Q: What does rigid-ion Morse (force field) give for ilmenite-type ZnSnO₃ (remark: without LO-TO splitting)?
A: The top zone-centre optical mode is 756 cm⁻¹.

Task: estimate the AK13 result for KAuO₂ [Cmcm].
Answer: computed energy band gap 2.15 eV